DFT results

Calculations on Be₂ZnSe₃ [Cc, monoclinic] with DFT-HSE06 yield a calculated direct band gap of 3.843 eV.